Crystal  System  Theory  Remark  Result
single-silanol-terminated (101) surface of α-cristobalite SiO2 with a hydroxyl density of 4.9 nm⁻²  etch step (*O)2(*S)SiF + HF(g) + H2O(g) → (*O)2SiF2 + *SH + H2O(g) (HF breaking the Si-S back bond, with H2O as the proton's relay; S in place of one of the site's O neighbours), computational cell spanning 1.63 nm² in the surface plane  HSE06-D3(BJ)//r²SCAN+rVV10 with a ωB97M-V cluster correction  r2SCAN+rVV10 missed its lab check on barriers  E(TS) − E(adsorbed reactants) 1.15 eV; energy of the transition state with respect to the infinitely separated reactants -0.10 eV; backward barrier from the surface-bound products 0.38 eV; overall barrier height (greatest energy of any state above any preceding one, desorption steps included) 1.17 eV
Cl-capped silicon (100)-(2×1) surface, one Cl on each atom of the dimers  reaction Cl* + SiMe3(NMe2) → NMe2* + SiMe3Cl (SiMe3(NMe2) = (dimethylamino)trimethylsilane), cell footprint 1.18 nm²  optB88-vdW//r²SCAN+rVV10  r2SCAN+rVV10 missed its lab check on barriers; a higher saddle may lie on the way  ETS − EIS, with the adsorbed state as initial state (IS) 1.87 eV; energy of the transition state with respect to the separated reactants 1.24 eV